Simulation summary

Formula; Space group; Method; Result; experiment
Zn₂SiO₅; Imm2; r2SCAN+rVV10; "density 3.69 g/cm³; energy above competing phases 122 meV/atom; cohesive energy 4.69 eV/atom"; -
LaCCl; C2/m; DFT-r2SCAN; "density 4.29 g/cm³; energy above competing phases 20 meV/atom; cohesive energy 5.80 eV/atom; states at Fermi level 0.36 per eV per atom"; -
domeykite (Cu₃As); -; DFT-PBEsol; "density 8.22 g/cm³; energy above competing phases 15 meV/atom; states at Fermi level 0.21 per eV per atom"; density 8 g/cm³ (cubic)
Yb₃Fe₅O₁₂ garnet; -; DFT-r2SCAN; "density 7.15 g/cm³; energy above competing phases -10 meV/atom; cohesive energy 5.56 eV/atom"; density 7.07 g/cm³ (garnet, X-ray density)
LiAgGa; P6₃/mmc; DFT-r2SCAN; "density 6.25 g/cm³; energy above competing phases 53 meV/atom; cohesive energy 2.63 eV/atom; states at Fermi level 0.27 per eV per atom"; -
Hf₂GaSb₃; P4̄m2; r2SCAN+rVV10; "density 10.03 g/cm³; energy above competing phases -35 meV/atom; cohesive energy 4.67 eV/atom; states at Fermi level 0.33 per eV per atom"; -
Ag2CdSiO4; I-4; DFT-r2SCAN; "density 6.56 g/cm³; energy above competing phases 73 meV/atom; cohesive energy 4.32 eV/atom"; -
AlB2-type ZrB2; P6/mmm; r2SCAN+rVV10; "density 6.10 g/cm³; cohesive energy 7.28 eV/atom; states at Fermi level 0.091 per eV per atom"; density 6.08 g/cm³, cohesive energy 7.11 eV per atom (hexagonal, atomization energy from thermochemical data at 298 K)
SrAlSiN₃; Cc; DFT-r2SCAN; "density 4.19 g/cm³; energy above competing phases 5 meV/atom; cohesive energy 5.53 eV/atom"; SrAlSiN3 (orthorhombic, Cmc21): density 4.145 g/cm³ (calculated from X-ray cell)
Mg₂MnPd₅; Pbam; DFT-r2SCAN; "density 8.66 g/cm³; energy above competing phases 8 meV/atom; cohesive energy 3.97 eV/atom; states at Fermi level 0.29 per eV per atom"; -
L12 LaPb₃; -; DFT-r2SCAN; "density 10.43 g/cm³; energy above competing phases -18 meV/atom; cohesive energy 3.65 eV/atom; states at Fermi level 0.74 per eV per atom"; -
Ba₅Tl₂I₂; Cmce; r2SCAN+rVV10; "density 5.74 g/cm³; energy above competing phases -11 meV/atom; cohesive energy 3.09 eV/atom"; -